DFT results

[MACE-MPA-0 (machine-learned potential)] V₁₀NiPt (space group #2) (remark: doubtful: the cell and its end members may not have kept one structure): V₅Pt–V₅Ni mixing energy (C2/m endmembers as reference) = -4.128 meV atom⁻¹